Calculated properties

Q: What does HISS give for Ni replacing Y (NiY) in cubic yttrium oxide in Ia-3, No. 206 (on Y bonded to 6 O at 2.28 Å on average, magnetization 1 μB per cell at charge 0 and 2 μB per cell at charge -1) (remark: this method missed its lab check)?
A: The transition level above valence band (0/-1) is 1.58 eV and the transition level below conduction band (0/-1) is 4.84 eV.

Task: estimate the r2SCAN+rVV10 on r2SCAN geometries result for an interstitial Mn in OSG (SiCOH) (a quarter of bridging linkages CH2) (mean over the most stable site of each cell) (remark: not checked against measurements; the glass is a bond-switching model).
Answer: transition level above valence band (+2/+1) 2.00 eV and transition level above valence band (+1/0) 2.26 eV

Task: estimate the DD-r2SCAN result for the vacancy–Cu complex (VZn–CuZn) in zinc oxide (net magnetization 3 μB (q = 0), 2 μB (q = -1)).
Answer: transition level above valence band (0/-1) 1.27 eV and transition level below conduction band (0/-1) 2.08 eV

Q: What does DD-RSH-CAM give for Cr replacing Al (CrAl) in Al7BN8 in Cm, No. 8 (alloy with ordered site occupancy, 4b crystallographic site with 4 adjacent nitrogen atoms, 1.90 Å away on average) (remark: less sure for a partly filled d or f shell; a charge may not be stable; the carriers may be the host's own; this method missed its lab check)?
A: The transition level above valence band (-2/-3) is 5.70 eV and the transition level below conduction band (-2/-3) is 0.20 eV.